* Cs3Sc2ThTe6 (No. 12): r2SCAN+rVV10 formation energy from the elements -1.45 eV per atom
* Ba6Pd2Pt (No. 58): r²SCAN formation energy from the elements -0.54 eV per atom
* Cs2LiPS4 (P-1): r2SCAN+rVV10 formation energy from the elements -1.21 eV per atom
* Ru2Ir (No. 63): r²SCAN formation energy from the elements -0.06 eV per atom
* Rb3TiCl4F2 (No. 139): r2SCAN+U+rVV10 formation energy from the elements -2.57 eV per atom
* Mg3Ag4Ga2 (No. 12): r²SCAN formation energy from the elements -0.13 eV per atom
* Zr3CuGa3 (C2/m): r²SCAN formation energy from the elements -0.62 eV per atom
* TiPt9Ga2 (No. 123): r²SCAN formation energy from the elements -0.64 eV per atom
* LaCoIr2Ga4 (No. 166): r²SCAN formation energy from the elements -0.56 eV per atom
* ScHfN2 (No. 194): r²SCAN formation energy from the elements -2.03 eV per atom
* Rb4AgAuP2 (No. 12): r2SCAN+rVV10 formation energy from the elements -0.49 eV per atom
* YMg3In2 (C2/m): r²SCAN formation energy from the elements -0.29 eV per atom
* Cr2RhN (No. 187): r²SCAN formation energy from the elements -0.41 eV per atom
* SrLa2Ru (No. 164): r²SCAN formation energy from the elements -0.17 eV per atom
* Tl2Pb3CeSe6 (No. 12): r2SCAN+rVV10 formation energy from the elements -0.91 eV per atom
* RbNaOsO4 (No. 82): r²SCAN formation energy from the elements -1.45 eV per atom
* C11H14Ag2I3NS2 (No. 2): r2SCAN+rVV10 formation energy from the elements -0.10 eV per atom
* MnPtZnGa (No. 119): r²SCAN formation energy from the elements -0.46 eV per atom
* Gd3Mg3CuAl2 (P-62m): r²SCAN formation energy from the elements -0.28 eV per atom
* La7Bi3N2 (No. 139): r2SCAN+rVV10 formation energy from the elements -1.21 eV per atom
* NaAgCaCl4 (No. 74): r2SCAN+rVV10 formation energy from the elements -1.98 eV per atom
* La12Ga5Sn (No. 71): r²SCAN formation energy from the elements -0.50 eV per atom
* V4C2PS (No. 187): r²SCAN formation energy from the elements -0.81 eV per atom
* FrAuSe2 (No. 127): r2SCAN+rVV10 formation energy from the elements -0.67 eV per atom